formula & theory & remark & theoretical E$_{Tauc}$ [eV] & index of refraction (n) for 633 nm light \\
\hline
amorphous Bi$_{0.36}$Zr$_{0.35}$Hf$_{0.29}$O$_x$ & r2SCAN with HSE06's shift & a learned potential made the glass & 3.53 & 2.293 \\
amorphous La$_{0.39}$Hf$_{0.37}$Al$_{0.24}$O$_x$ & r2SCAN with HSE06's shift & a learned potential made the glass & 5.63 & 1.989 \\